DFT results

Crystal	Case	Functional	Remark	log10 of the rate constant from the adsorbed state in s⁻¹ at 250 °C
amorphous SiO₂ with 4.1 OH/nm²	reaction Mo(CO)6 → Mo(CO)5* + CO at a full inhibitor layer of HCOOH (bound by HCOOH + OH* → CHO2* + H2O; 4.1 per nm²), 1.45 nm² slab cell, gas phase at 10 Pa	transition-state theory on ωB97M-V//r2SCAN+rVV10	not checked against measurements; an unconfirmed saddle; one patch of a glass that a learned potential made; the slab has a lower form; with estimated vibrations	0.2
amorphous Si3N4 with 4.3 NH2 and 4.3 NH per nm²	reaction MoOF4 → MoOF3* + F* (opening one of the surface's Si-N bonds), 1.16 nm² cell, gas at 10 Pa	transition-state theory on optB88-vdW//r2SCAN+rVV10	r2SCAN+rVV10 missed its lab check on sticking probabilities; an electron probably moves on adsorption; its edge-sharing tetrahedra may be unusually reactive; one patch of a glass that a learned potential made; the slab has a lower form	6.0